Simulation summary

In on Ga's site next to S on O's site in beta-Ga2O3 (C2/m) (charge +1, spin 1/2, on the O site with 3 Ga at a mean 1.91 Å and the Ga site with 6 O at a mean 2.00 Å, about C1 symmetry, nucleus: Ga with 6 O at 1.92 to 2.06 Å, 3.17 Å from the atom with the most spin) was studied in DD-PBE0 on HSE06 geometries (remark: this charge is never the stable one; the isotropic part lacks core polarization), where its ⁶⁹Ga isotropic hyperfine coupling equals -27.2 MHz and its b(⁶⁹Ga) (axial hf term, A∥ = a + 2b) equals -0.49 MHz.

Ir substituting for Ga in GaN (charge +1, spin 1/2, about Cs symmetry, nucleus: Ga with 4 N at 1.94 to 1.98 Å, 3.26 Å from the atom with the most spin, mean of 2 alike) was studied in PBEsol on HSE06 geometries (remark: the isotropic part lacks core polarization), where its ⁶⁹Ga isotropic hyperfine coupling equals 46.4 MHz and its b(⁶⁹Ga) (axial hf term, A∥ = a + 2b) equals 3.08 MHz.